Calculated properties

Calculations on Na2MnNiP2 (P4/nmm) with DFT (r2SCAN) yield a D_calc of 3.52 g cm⁻³, an E_hull (compound itself excluded from the hull) of 18 meV/atom, a cohesion energy of 3.41 eV/atom and a total DOS at the Fermi energy of 0.32 per eV per atom. With r2SCAN+U+rVV10, we obtain for LiMnRuCl6 (P312) a D_calc of 3.23 g cm⁻³. With r2SCAN+rVV10, we obtain for TcCl4 (P2/c) a D_calc of 3.27 g cm⁻³, an E_hull (compound itself excluded from the hull) of -167 meV/atom and a cohesion energy of 3.42 eV/atom. In experiments on TcCl4 (Pbca), the density is 3.3 g/cm³. With DFT (r2SCAN), we obtain for CaLaMgTaO6 (Pc) a ΔEf of -3.4 eV/atom. With r2SCAN+U, we obtain for CsCoBr3 (P63/mmc) a ΔEf of -1.3 eV/atom. With DFT (PBE), we obtain for Hf2TiV3 (P63/mmc) a net magnetization of 0.0 μB/atom. With r2SCAN, from the elastic constants, we obtain for CaV(BO3)2 (P-1) a polycrystalline P-wave velocity VP of 7.90 km/s, a polycrystalline transverse sound velocity of 4.16 km/s and a ΘD (elastic) of 615 K. Calculations on CeSi2 (P6/mmm) with DFT (r2SCAN) yield a volume per atom of 20 Å^3/atom. With hybrid DFT (HSE06), we obtain for BNO4 (P3121) a theoretical lowest direct bandgap of 8.19 eV, a D_calc of 3.29 g cm⁻³ and an E_hull (compound itself excluded from the hull) of 532 meV/atom. With DFT (r2SCAN), we obtain for Sc2HgAl (Fm-3m) a shear elastic modulus of 32 GPa and an elastic modulus of 85 GPa. Calculations on MgPd9TlPb (I4mm) with DFT (r2SCAN) yield a net magnetization of 0.0 μB/atom. With r2SCAN+rVV10, we obtain for CaAgSb (Pnma) a D_calc of 6.08 g cm⁻³, an E_hull (compound itself excluded from the hull) of 8 meV/atom and a cohesion energy of 3.52 eV/atom.